Simulation summary

Formula  Symmetry  Case  Functional  Remark  Result
LaO  -  slab model of the (110) surface, about 10 Å thick, with lutetium in place of the outermost lanthanum  r2SCAN  -  electronic density of states near the Fermi level (within about 0.2 eV) 0.595 states/eV per atom
Nb2Rh3Zn  P4/mmm  (110) surface, 6.1 Å film  r2SCAN  -  electronic density of states near the Fermi level (within about 0.2 eV) 0.821 states/eV per atom
AlB2-type TaB2  P6/mmm  (10-11) surface, 16.6 Å film  rev-vdW-DF2  -  electronic density of states near the Fermi level (within about 0.2 eV) 0.268 states/eV per atom
tetragonal AlRu2Mo(110)  P4/mmm  6.3 Å slab  HSE06  -  electronic density of states near the Fermi level (within about 0.2 eV) 0.589 states/eV per atom
Hf3N  R-3c  (11-20) surface, 11.0 Å film  MVS  -  electronic density of states near the Fermi level (within about 0.2 eV) 0.645 states/eV per atom
Ta8Au  I4/mmm  -  HSE06  -  electronic density of states near the Fermi level (within about 0.2 eV) 0.582 states/eV per atom
purple plague (Al2Au)  -  -  r2SCAN+SOC  -  electronic density of states near the Fermi level (within about 0.2 eV) 0.283 states/eV per atom; average Fermi velocity 10.59 10⁵ m/s
tetragonal Rh2BaGeP  I4mm  -  vdW-DF3-opt1  -  electronic density of states near the Fermi level (within about 0.2 eV) 0.428 states/eV per atom
tetragonal Ta2HfGe2(100)  P4/mbm  13.9 Å slab  r2SCAN  -  electronic density of states near the Fermi level (within about 0.2 eV) 0.528 states/eV per atom
orthorhombic Al5Cu  Pmmm  -  mBEEF  -  electronic density of states near the Fermi level (within about 0.2 eV) 0.335 states/eV per atom
hexagonal Al3Zn2NiY3(10-10)  P-62m  12.0 Å slab  vdW-DF3-opt2  doubtful: the k-mesh, or the interpolation on it, may be too coarse  electronic density of states near the Fermi level (within about 0.2 eV) 0.762 states/eV per atom
SrCu3  -  (11-20) film, about 10 Å thick, with Zn for the outermost Cu  PBEsol  doubtful  electronic density of states near the Fermi level (within about 0.2 eV) 0.439 states/eV per atom
hexagonal Ti3Zr3Ge2Si(10-10)  P-62m  12.1 Å slab  HISS  -  electronic density of states near the Fermi level (within about 0.2 eV) 0.479 states/eV per atom
tetragonal Rh3MnTi4(110)  P4/mmm  10.5 Å slab  PBEsol  -  electronic density of states near the Fermi level (within about 0.2 eV) 0.970 states/eV per atom
1T-TaTe2  P-3m1  freestanding sheet, 4L  N12  -  electronic density of states near the Fermi level (within about 0.2 eV) 0.626 states/eV per atom
rhombohedral Cu2NiBa(11-20)  R-3m  4.2 Å slab  r2SCAN  -  electronic density of states near the Fermi level (within about 0.2 eV) 0.677 states/eV per atom